Simulation summary

Formula; Space group; Case; Functional; Remark; Highest-frequency Γ mode without LO–TO splitting [cm-1]
rhombohedral ScInSe2; R3m; -; PET-OMAD-S (machine-learned potential); without LO-TO splitting; 268
trigonal Cd3Zn5S6Se2; P3m1; -; Stillinger-Weber (force field); without LO-TO splitting; 451
orthorhombic NaKMg2BiSb; Aem2; -; PET-MAD-S 1.6 (machine-learned potential); without LO-TO splitting; 283
C12H12CrO6; R3; at 0.5 GPa; HSE06+D3(BJ); without LO-TO splitting; 3389
monoclinic Rb2GeCl4; C2/m; -; PET-OMat-S (machine-learned potential); without LO-TO splitting; 204
trigonal Zr3TaGa2C2; P-3m1; -; PET-OMat-S (machine-learned potential); without LO-TO splitting; 604
tetragonal Zn2ScPN4; I-4; -; PBEsol; without LO-TO splitting; 862
hexagonal ScPdGa; P-6m2; -; SevenNet-l3i5 (machine-learned potential); without LO-TO splitting; 209